{"formula": "amorphous gallium-zinc oxide (2:1 Ga:Zn)", "case": "Ga atom (bonded to 5 O at 1.81 to 2.08 Å), defect-free quenched configuration #4", "xc": "HSE06 on r2SCAN geometries", "remark": "such values missed their lab check; a learned potential made the glass", "quadrupole coupling C_Q of ⁷¹Ga [MHz]": -20.3}
{"formula": "amorphous gallium-zinc oxide (5:1 Ga:Zn)", "case": "Ga atom (bonded to 4 O; 3.31 Å from the defect) at an O vacancy with one H 2.2 Å away (charge -1; as H on metal; the missing O was bonded to 2 Ga and 1 Zn; the metals nearest to the vacant site are Ga at 1.6 Å, Ga at 1.7 Å, Zn at 2.4 Å, Ga at 3.0 Å and Ga at 3.1 Å)", "xc": "HSE06 on r2SCAN geometries", "remark": "such values missed their lab check; a learned potential made the glass; metals trap two of the electrons", "quadrupole coupling C_Q of ⁷¹Ga [MHz]": 19.0}
{"formula": "amorphous indium-gallium oxide (1:1 In:Ga)", "case": "Ga atom (neighbours O at 1.81, 1.82 and 1.87 Å; H at 1.67 Å; nearest metal Ga at 3.01 Å; 1.67 Å from the defect) at interstitial H (charge -1; as H on metal; nearest metals Ga at 1.7 Å, In at 1.8 Å, Ga at 2.7 Å, In at 3.1 Å and Ga at 3.3 Å)", "xc": "HSE06 on r2SCAN geometries", "remark": "such values missed their lab check; a learned potential made the glass; usually not the lowest form at this charge; includes a lasting rearrangement of the glass", "quadrupole coupling C_Q of ⁷¹Ga [MHz]": 30.7, "field-gradient asymmetry η": 0.79}
{"formula": "In-Ga-Zn oxide (amorphous, 1:4:1 metal atomic ratio)", "case": "Ga atom (bonded to 4 O; 3.86 Å from the defect) at interstitial H (charge -1; as H on metal; nearest metals Zn at 1.6 Å, Ga at 1.8 Å, Ga at 2.4 Å, Ga at 2.8 Å and Ga at 2.9 Å)", "xc": "LAK on r2SCAN geometries", "remark": "such values missed their lab check; a learned potential made the glass; usually not the lowest form at this charge; includes a lasting rearrangement of the glass", "quadrupole coupling C_Q of ⁷¹Ga [MHz]": -30.6}